cubic Co3O4 [No. 227] by r²SCAN+U, harmonic (remark: with Born charges and ε∞ in PBEsol+U) -> highest phonon at Γ with LO-TO splitting 711 cm⁻¹
spinel HgCr2S4 by rVV10 (remark: the same as without the splitting, since it is a metal in rVV10) -> highest phonon at Γ with LO-TO splitting 366 cm⁻¹
hexagonal Be [No. 194] by LAK (remark: the same as without the splitting, since it has no polar mode) -> highest phonon at Γ with LO-TO splitting 723 cm⁻¹
double perovskite Cs2NaFeCl6 [No. 225] by GGA-PBE -> highest phonon at Γ with LO-TO splitting 266 cm⁻¹
URu2Si2 [I4/mmm] by MS2 (remark: the same as without the splitting, since it is a metal in MS2) -> highest phonon at Γ with LO-TO splitting 463 cm⁻¹
1T-VSe2 [No. 164] by PBE+U (remark: the same as without the splitting, since it is a metal in PBE+U) -> highest phonon at Γ with LO-TO splitting 283 cm⁻¹
211 MAX phase Ta2AlC by vdW-DF3-opt2 (remark: the same as without the splitting, since it is a metal in vdW-DF3-opt2) -> highest phonon at Γ with LO-TO splitting 668 cm⁻¹
CsCl-type CsI [No. 221] by r²SCAN -> highest phonon at Γ with LO-TO splitting 86.0 cm⁻¹, LO phonon at Γ 86.0 cm⁻¹ [experiment: zone-centre LO phonon 90 cm⁻¹ (CsCl type)]
3R-CuInO2 by HSE -> highest phonon at Γ with LO-TO splitting 721 cm⁻¹
cubic CrN by PBE+U -> highest phonon at Γ with LO-TO splitting 629 cm⁻¹, LO phonon at Γ 629 cm⁻¹
α-Sn by PET-OMAD, harmonic, on a structure that the potential relaxed and DFT didn't (remark: the same as without the splitting, since it has no polar mode) -> highest phonon at Γ with LO-TO splitting 183 cm⁻¹ [experiment: zone-centre LO phonon 6 THz (α (diamond type))]
α-KHF2 by revPBE -> highest phonon at Γ with LO-TO splitting 1644 cm⁻¹
Bi2Mo2O9 [P21/c] by r²SCAN -> highest phonon at Γ with LO-TO splitting 925 cm⁻¹
AlSb by GGA-PBE -> highest phonon at Γ with LO-TO splitting 321 cm⁻¹, LO phonon at Γ 321 cm⁻¹ [experiment: zone-centre LO phonon 340 cm⁻¹ (300 K)]
trippkeite CuAs2O4 by r²SCAN+D4 (remark: with HSE06's ε∞) -> highest phonon at Γ with LO-TO splitting 787 cm⁻¹
cubic C [No. 227] by BEEF-vdW (remark: the same as without the splitting, since it has no polar mode) -> highest phonon at Γ with LO-TO splitting 1299 cm⁻¹ [experiment: zone-centre LO phonon 1332 cm⁻¹ (diamond)]
zinc blende GaN [No. 216] by r²SCAN+D4 -> highest phonon at Γ with LO-TO splitting 743 cm⁻¹, LO phonon at Γ 743 cm⁻¹ [experiment: zone-centre LO phonon 739 cm⁻¹ (zincblende)]
cubic CdF2 by PBE0 -> highest phonon at Γ with LO-TO splitting 385 cm⁻¹, LO phonon at Γ 385 cm⁻¹ [experiment: zone-centre LO phonon 380 cm⁻¹ (fluorite, 298 K)]
rock-salt AgF [Fm-3m] by rVV10 (remark: the same as without the splitting, since it is a metal in rVV10) -> highest phonon at Γ with LO-TO splitting 187 cm⁻¹ [experiment: zone-centre LO phonon 9.6 THz (NaCl structure)]
tetragonal CaWO4 by revPBE+D3 -> highest phonon at Γ with LO-TO splitting 899 cm⁻¹
MAX-phase V2GeC by AM05 (remark: the same as without the splitting, since it is a metal in AM05) -> highest phonon at Γ with LO-TO splitting 707 cm⁻¹
YAG (Y3Al5O12) [No. 230] by r²SCAN+rVV10 -> highest phonon at Γ with LO-TO splitting 872 cm⁻¹
Sc3CrO6 [R-3] by HSE06+D3 -> highest phonon at Γ with LO-TO splitting 770 cm⁻¹
scheelite-type BaWO4 [I41/a] by r²SCAN+rVV10 -> highest phonon at Γ with LO-TO splitting 940 cm⁻¹